DFT results

Task: estimate the optB88-vdW//rev-vdW-DF2 result for the reaction MoF* + H* → Mo* + HF* on Si-terminated Mo5Si3(110) (remark: this method puts whole depositions too far uphill).
Answer: reaction energy at infinite separation of the adsorbed species 2.36 eV

Task: estimate the harmonic transition-state theory on r²SCAN+rVV10//rev-vdW-DF2 result for the reaction MoO2Br2* + H* → MoO2Br* + HBr* on Si-terminated tetragonal MoSi2(112) (remark: the same calculation in rev-vdW-DF2 missed its lab check on barriers).
Answer: log10 of the site-normalized forward rate constant in s⁻¹ at unit coverages, 200 °C -0.1, log10 of the site-normalized forward rate constant in s⁻¹ at unit coverages, 300 °C 2.3 and log10 of the site-normalized forward rate constant in s⁻¹ at unit coverages, 400 °C 3.9